Computed values

1. InGaZnO₄ (space group R3m) doped with 3.1×10²¹ cm⁻³ Sn on 25% of the Zn sites, crystal with Ga and Zn in separate layers, periodic array of neutral dopants, at the undoped r2SCAN lattice, no spin-orbit coupling: LAK on r²SCAN geometries (remark: not checked against measurements) computed mean energy of the Sn s level in the gap (above the valence band edge) 2.96 eV, computed bottom of the Sn s level in the gap (above the valence band edge) 2.44 eV, computed top of the Sn s level in the gap (above the valence band edge) 3.18 eV, filling of the Sn s level in the gap 100 %, share on Sn of the Sn s level in the gap 31 %